Computed values

formula; space group; system; functional; change in net magnetic moment per vacancy [Bohr magnetons]
Ag2SnTe3; Imm2, no. 44; V_Sn^0 defect; r2SCAN+rVV10; 0.00